{"compound": "restructured form of adsorbate-free C54-TiSi2(001) after adsorbing 23.0 O per nm²", "system": "surface area of 1.57 nm² per cell", "method": "RPBE//r²SCAN+rVV10", "remark": "a rebuilt layer, which a real surface needn't reach", "work function [eV]": 4.44, "change in work function from the unmodified surface [eV]": 0.14}
{"compound": "initially clean (100) surface of NbN after 5.2 N per nm² have each been replaced by 3 F", "system": "surface area of 0.78 nm² per cell", "method": "RPBE//r²SCAN+rVV10", "remark": "a rebuilt layer, which a real surface needn't reach; the slab may be too thin", "work function [eV]": 5.72, "change in work function from the unmodified surface [eV]": 2.72}
{"compound": "gold (111) surface, bare before adsorption, with 3.4 × 10¹⁴ O atoms/cm² adsorbed", "system": "surface area of 0.87 nm² per cell", "method": "RPBE//r²SCAN+rVV10", "remark": "a rebuilt layer, which a real surface needn't reach; r2SCAN+rVV10 missed its lab check on level shifts", "work function [eV]": 5.40, "change in work function from the unmodified surface [eV]": 0.41}
{"compound": "layer of adsorbed C2H5C5H4 on a Rh(100) slab", "system": "in-plane cell area 1.82 nm²", "method": "rev-vdW-DF2", "remark": "a forced packing, past saturation", "work function (3.9 per nm²) [eV]": 3.70, "mean Bader charge per adsorbate (3.9 per nm²) [e]": -0.30}
{"compound": "initially bare W(110), after adsorbing 10.6 S per nm²", "system": "0.85 nm² cell", "method": "rev-vdW-DF2//r²SCAN+rVV10", "remark": "r2SCAN+rVV10 missed its lab check on level shifts", "work function [eV]": 5.11, "change in work function from the unmodified surface [eV]": 0.11}
{"compound": "adlayer of atomic Cl on Al/Cu-terminated η2-CuAl(001) (axes b < c < a)", "system": "in-plane cell area 1.23 nm²", "method": "rev-vdW-DF2", "remark": "the surface itself rearranges; may be far too high, as forms that rebuild the surface were set aside", "work function (10.6 per nm²) [eV]": 5.56, "mean Bader charge per adsorbate (10.6 per nm²) [e]": -0.76}
{"compound": "adlayer of acac on Al/Cu-terminated θ-CuAl2(101)", "system": "1.88 nm² cell, acac: acetylacetonate", "method": "rev-vdW-DF2", "remark": "the surface itself rearranges", "work function (4.3 per nm²) [eV]": 3.28, "mean Bader charge per adsorbate (4.3 per nm²) [e]": -1.03}
{"compound": "ScAl", "space_group": "Pm-3m, No. 221", "system": "freestanding 3.02-nm-thick (111)-oriented thin film, 31-layer slab, Al-terminated on both sides", "method": "RPBE on rescaled r²SCAN geometries", "remark": "this method missed its lab check on elements' work functions", "work function [eV]": 4.39}
{"compound": "initially bare Ir(100), after adsorbing 13.6 F per nm²", "system": "1.18 nm² cell", "method": "r²SCAN+rVV10", "remark": "this method missed its lab check on level shifts", "work function [eV]": 8.20, "change in work function from the unmodified surface [eV]": 2.47}
{"compound": "Os2Al3", "space_group": "I4/mmm, No. 139", "system": "freestanding 0.66-nm-thick (110)-oriented thin film, thickness of 3 atomic planes", "method": "RPBE on rescaled r²SCAN geometries", "remark": "this method missed its lab check on elements' work functions", "work function [eV]": 4.64}
{"compound": "PtAl2", "space_group": "Fm-3m, No. 225", "system": "freestanding 0.21-nm-thick (110)-oriented thin film, 1-atom-thick layer", "method": "RPBE on rescaled r²SCAN geometries", "remark": "this method missed its lab check on elements' work functions", "work function [eV]": 4.26}
{"compound": "Cu2Al3", "space_group": "P-3m1, No. 164", "system": "freestanding NW (wire axis ∥ [0001], D = 1.22 nm), wire stoichiometry Al24Cu16, 40 atoms in the 1D unit cell", "method": "PBEsol on rescaled r²SCAN geometries", "remark": "this method missed its lab check on elements' work functions", "work function [eV]": 4.46}
{"compound": "TiSi", "space_group": "Pnma", "system": "free-standing 1.02 nm diameter [010] nanowire, 20 atoms per repeat, as Ti10Si10", "method": "RPBE on rescaled r²SCAN geometries", "remark": "this method missed its lab check on elements' work functions", "work function [eV]": 3.74}
{"compound": "Nb3Al", "space_group": "Pm-3n, No. 223", "system": "freestanding NW (wire axis ∥ [100], D = 1.02 nm), wire stoichiometry Al6Nb18, 24 atoms in the 1D unit cell", "method": "r2SCAN meta-GGA", "remark": "this method missed its lab check on elements' work functions; magnetic here, unlike the bulk, perhaps spuriously", "work function [eV]": 3.97}
{"compound": "Mo3Si", "space_group": "Pm-3n, No. 223", "system": "freestanding 1.41-nm-thick (100)-oriented thin film, 11-layer slab, Mo/Si-terminated on both sides", "method": "PBEsol on rescaled r²SCAN geometries", "remark": "this method missed its lab check on elements' work functions", "work function [eV]": 4.71}
{"compound": "silver (111) surface, bare before adsorption, with 10.4 × 10¹⁴ F atoms/cm² adsorbed", "system": "surface area of 0.86 nm² per cell", "method": "r²SCAN+rVV10", "remark": "a rebuilt layer, which a real surface needn't reach; this method missed its lab check on level shifts", "work function [eV]": 6.29, "change in work function from the unmodified surface [eV]": 1.79}